DFT results

HSE06 on r2SCAN+rVV10 geometries gives (Mg, Hf)-codoped w-Al0.67Sc0.33N with Mg on 8.33% and Hf on 8.33% of cation sites (stress-free, one quasi-random Al24Sc16Hf4Mg4N48 cell, uniform polarization reversal through the layered hexagonal structure) (remark: not checked against measurements) a ferroelectric switching barrier of 25.5 meV per formula unit.